Simulation summary

compound  symmetry  case  functional  result
YSc<sub>2</sub>Al  P4mm  -  DFT-PBEsol  density of states within about 0.2 eV of the Fermi level 1.147 states/eV per atom; mean Fermi velocity 2.109 10⁵ m/s; shear modulus (Hill average) 31.68 GPa; Young's modulus (Hill average) 80.81 GPa; elastic constant C11 95.71 GPa; elastic constant C12 26.45 GPa
Mg<sub>2</sub>Rh  Cmcm  (010) slab, 13.6 Å film  DFT-HSE06  density of states within about 0.2 eV of the Fermi level 0.237 states/eV per atom